Computed values

Compound	System	Functional	Remark	Result
amorphous SiO₂ with a surface OH concentration of 4.1 per nm²	reaction O-H* + (O)2Al(OiPr)* → (O)3Al* + iPrOH (later ligand exchange; following O-H* + AlMe2(OiPr) → O-AlMe(OiPr)* + CH4 and then O-H* + O-AlMe(OiPr)* → (O)2Al(OiPr)* + CH4; the grafted Al is bonded to two O, one OH and one Si of the surface), periodic surface cell, 1.45 nm²	r²SCAN+rVV10	this method missed its lab check on barriers; one patch of a glass that a learned potential made	activation barrier 0.45 eV; reverse barrier (from the adsorbed products) 0.28 eV; overall barrier (largest rise from any state to a later one, desorption included) 2.49 eV
amorphous In-Ga-Zn oxide (In:Ga:Zn = 3:1:2)	96 O atoms, defect-free, quenched sample 4	HSE06 on r²SCAN geometries	such values missed their lab check; a learned potential made the glass	mean size of the quadrupole coupling C_Q of ¹⁷O (over all) 3.48 MHz; mean size of the quadrupole coupling C_Q of ¹⁷O (over the 34 bonded to 3 metals) 4.87 MHz; mean size of the quadrupole coupling C_Q of ¹⁷O (over the 61 bonded to 4 metals) 2.74 MHz
bare monoclinic HfO2(-111)	C atom (bonded to 3 H and C; one of 2 alike) of intact adsorbed acetylacetone (enol), coverage 0.76 per nm²	PBEsol ΔSCF on r²SCAN+rVV10 geometries	not checked against measurements; at best metastable, as a reacted form is lower	core-level C 1s binding-energy shift (relative to C bonded to 3 H and C in gaseous Hacac, 1.49 Å from its heavy neighbour) -1.23 eV
gas-phase ion-pair formation e⁻ + GaHMe2 → GaMe2⁺ + H⁻ + e⁻	-	B2GP-PLYP-D3(BJ)//ωB97X-D3(BJ)	not checked against measurements	thermochemical threshold energy at 0 K 8.72 eV